DFT results

| formula | case | method | ²⁷Al nuclear quadrupole coupling constant (NQCC) [MHz] | N↑ − N↓ in the atom's Voronoi cell [electrons] |
|---|---|---|---|---|
| AlN | Be substitutional on Al neighboring a Be substitutional on Al (BeAl–BeAl), charge -1, spin 1/2, about Cs symmetry, nucleus: Al with 4 N at 1.87 to 1.91 Å, 1.88 Å from the atom with the most spin, mean of 2 alike | r2SCAN on HSE06 geometries | 4.27 | -0.001 |